AlPtV (space group P6₃/mmc, No. 194), alternating spin-up and spin-down (101̄0) planes
functional: PBEsol
volume: 14 Å³ per atom

CuCo (space group Pmma, No. 51), under 20 GPa
functional: r²SCAN
density of states within about 0.2 eV of the Fermi level: 0.596 states/eV per atom
mean Fermi velocity: 3.925 10⁵ m/s
spin polarisation near the Fermi level: -52.24 %
shear modulus (Hill average): 58.99 GPa
Young's modulus (Hill average): 165.0 GPa
largest spin moment on one atom: 1.882 μB

CuSnO2 (space group C2/m)
functional: HISS
net moment: 0.0 μB per atom

Al3In2N5 (space group Immm)
functional: rSCAN
hole mass (harmonic mean over directions): 0.605 m_e

WRu4Al3 (space group I4/mmm)
functional: HSE06
computed band gap: 0.0 eV

Ag3Ni (space group P4/mmm)
functional: r²SCAN
remark: without LO-TO splitting
top optical phonon: 214 cm⁻¹

ZnBeSeTe (space group P3m1)
functional: PBEsol
hole mass (harmonic mean over directions): 0.306 m_e

CrMnSnO₆ (space group P312, No. 149)
functional: r²SCAN
net moment: 0.6 μB per atom

NaAgI6 (space group P-1)
functional: HSE06
longest distance from I to its first shell of neighbours: 2.719 Å

TiCdN₂ (space group I4₁/amd, No. 141), at the lattice parameters of CdHfN₂
functional: HSE06
computed smallest direct gap: 1.734 eV

SnO₂ (space group C2/m, No. 12)
functional: MACE-MPA-0 (machine-learned potential)
bulk modulus: 127 GPa
experiment: SnO2 (rutile, P42/mnm): bulk modulus 212.3 GPa

Al₂ScLaO₆ (space group P3̄m1, No. 164), ε_[112̄0] = +1.5%, uniaxial
functional: PBEsol
median energy of the optical transitions: 8.684 eV
energy relative to the unstrained cell: 0.942 meV/atom
uniaxial stress, positive in tension: 1.813 GPa

AuFe₄Ta (space group F4̄3m, No. 216)
functional: PBEsol
lowest optical phonon at the zone centre (negative if imaginary): 132.0 cm⁻¹

Pd₂HfO₆ (space group P3̄1m, No. 162)
functional: MACE-MPA-0+D3(BJ) (machine-learned potential)
volume: 11 Å³ per atom

SnPbS₂ (space group P2₁/m, No. 11)
functional: GW (G₀W₀@HSE06)
computed smallest direct gap: 1.254 eV

TiPbO₃ (space group P2₁/m, No. 11)
functional: PBEsol
shear modulus (Hill average): 32.38 GPa
Young's modulus (Hill average): 79.46 GPa
Poisson's ratio (Hill average): 0.227
longitudinal speed of sound in a polycrystal: 3.718 km/s
transverse speed of sound in a polycrystal: 2.209 km/s
experiment: TiPbO3 (P4mm): Young's modulus 81 GPa (298 K); TiPbO3 (perovskite, P4mm): Poisson's ratio 0.2 (ceramic, approximate)

GaAlBP3 (space group Cm), on the lattice of GaAlBAs3
functional: SCAN
remark: doubtful
mean electron mass: 0.31 electron masses

Al₂Zn₃S₅Se (space group R3, No. 146), +1% equibiaxial strain in (0001)
functional: r²SCAN
volume: 22 Å³ per atom

Co₄CrHf₅ (space group P4/mmm, No. 123)
functional: HSE06
remark: doubtful
energy of formation: -0.4 eV per atom

β-HgS (space group F4̄3m, No. 216)
functional: rev-vdW-DF2
energy of formation: -0.2 eV per atom
experiment: formation enthalpy -53.6 kJ/mol (metacinnabar, 298.15 K)

Sc4InSeS2 (space group P2/m)
functional: PBEsol
lowest optical phonon at the zone centre (negative if imaginary): 88.80 cm⁻¹

Zr3W3Ir2 (space group Pmm2)
functional: PBEsol
volume: 17 Å³ per atom

ZnNi₂Mo (space group P4/mmm, No. 123)
functional: HSE06
computed band gap: 0.0 eV

BiGa2AlN4 (space group Ama2)
functional: r²SCAN-L
mean electron mass: 0.50 electron masses

Hg₂PdK₂Cl₈ (space group C2/m, No. 12), +3% equibiaxial strain in (100)
functional: LDA
remark: doubtful: it relaxed to a cell whose proportions differ from the given one's by over 8%
volume: 23 Å³ per atom

CrCu₂Cs₂Te₄ (space group C2/m, No. 12)
functional: r²SCAN+rVV10
remark: doubtful: it includes the strain energy of another functional's geometry
energy of formation: -0.6 eV per atom

CeNiAlSn3 (space group Cmcm)
functional: MACE-MPA-0 (machine-learned potential)
volume: 22 Å³ per atom

HgSn₂MgTe₄ (space group P2/m, No. 10)
functional: OFR2
density of states within about 0.2 eV of the Fermi level: 0.302 states/eV per atom

Ta₇ZrC₄ (space group Pm, No. 6)
functional: rev-vdW-DF2
density of states within about 0.4 eV of the Fermi level: 0.500 states/eV per atom

Pb₄CdZnSr₄O₂S₁₂ (space group P4̄, No. 81)
functional: LDA
mean electron mass: 0.17 electron masses

Au₃PSe₄ (space group Pmn2₁, No. 31)
functional: HSE06
energy of formation: 0.0 eV per atom

ZrIn₂Se₃ (space group P2₁/m, No. 11)
functional: r²SCAN+rVV10
volume: 27 Å³ per atom